{"compound": "NaSbTe2", "space_group": "Fd-3m", "system": "(100) surface", "method": "r²SCAN+rVV10", "surface energy σ [J m-2]": 0.3}
{"compound": "CuAu-ordered AlGaN2", "space_group": "P-4m2", "method": "r2SCAN meta-GGA", "D_calc [g/cm3]": 4.75, "E_compound − E_competing phases [meV per atom]": 16, "cohesive energy of the solid [eV per atom]": 5.13}
{"compound": "monoclinic Cu2La2O5", "space_group": "C2/c", "system": "temperature: 300", "method": "r²SCAN+U", "relative weight of four-phonon processes in the scattering of heat-conducting phonons at 300 K (r2SCAN+U Boltzmann transport) [%]": 13.6, "mean free path at which the normalized cumulative κph reaches 0.5 at 300 K in r²SCAN+U BTE calculations [nm]": 12.5}
{"compound": "cubic FeMnTiSi", "space_group": "F-43m", "method": "r2SCAN meta-GGA", "cell volume per atom [Å³ per atom]": 12}
{"compound": "rhombohedral MgPo (magnesium polonide)", "space_group": "R-3m", "method": "r²SCAN+rVV10 for the defects, against the other code's G0W0 band edges", "p-type Fermi-level pinning energy relative to the G₀W₀ valence band maximum [eV]": 0.25, "n-type Fermi-level limit below the G₀W₀ conduction band edge [eV]": -0.51}
{"compound": "Zn2Ga3RhO8", "space_group": "R-3m", "system": "temperature: 300, bands: hse06, carriers: electrons, doping: 19", "method": "AMSET (r²SCAN's bands fitted to HSE06's, with spin-orbit coupling)", "Seebeck coefficient calculated with AMSET at 300 K and an electron concentration of 10¹⁹ cm⁻³ [μV/K]": -134, "(S²σ)_max (n-type, T = 300 K, AMSET) [μW/(cm K²)]": 4.0, "n-type PF_max at 300 K (AMSET, best axis) [μW/(cm K²)]": 4.0, "ratio of the maximum n-type power factor along the best axis to the worst-axis power factor at the same carrier concentration (AMSET, 300 K)": 1.0, "maximum figure of merit zT under electron doping at 300 K using an assumed lattice thermal conductivity": 0.10}
{"compound": "hexagonal Nb3ScSe6", "space_group": "P6322", "method": "r²SCAN+rVV10", "bulk elastic modulus [GPa]": 82}
{"compound": "tetragonal BiLiSe2", "space_group": "P41212", "method": "r²SCAN+rVV10", "net magnetization [μB per atom]": 0.0}
{"compound": "rhombohedral W3Nb(11-26) surface", "space_group": "R-3m", "method": "r2SCAN meta-GGA", "surface energy σ [J m-2]": 3.7}
{"compound": "tetragonal NbTi4Te4", "space_group": "I4/m", "method": "vdW-DF-cx", "ΔHf [eV per atom]": -0.7}
{"compound": "trigonal In3LuNa2Te6", "space_group": "P-3m1", "system": "spin-orbit: if heavy", "method": "the Boltzmann equation for a metal (r²SCAN, scaled by Ziman's formula, with PBEsol's spin-orbit correction)", "electrical resistivity due to phonon scattering at 77 K in the Ziman approximation, using r2SCAN with any correction for spin-orbit interaction [μΩ-cm]": 15.69}
{"compound": "orthorhombic Cd11Ge2Te11", "space_group": "Pmm2", "method": "r²SCAN+rVV10", "ΔHf [eV per atom]": -0.4}
{"compound": "orthorhombic Ti2AgLaO6", "space_group": "Cmmm", "method": "r²SCANh", "net magnetization [μB per atom]": 0.0}
{"compound": "orthorhombic Dy2Se3 (dysprosium(III) selenide)", "space_group": "Pnma", "method": "r²SCAN with independent particles and G0W0's gap, where absorption reaches 1 per μm", "remark": "0.67 eV above the gap", "threshold energy hν for an absorption coefficient of 1 per micron [eV]": 2.10}
{"compound": "orthorhombic TaRbTeO6", "space_group": "Imma", "method": "r2SCAN meta-GGA", "cell volume per atom [Å³ per atom]": 15}
{"compound": "orthorhombic TcWSiP", "space_group": "Pmm2", "system": "spin-orbit: if heavy", "method": "the Boltzmann equation for a metal (r²SCAN, scaled by Ziman's formula, with PBEsol's spin-orbit correction)", "electrical resistivity due to phonon scattering at 77 K in the Ziman approximation, using r2SCAN with any correction for spin-orbit interaction [μΩ-cm]": 2.86}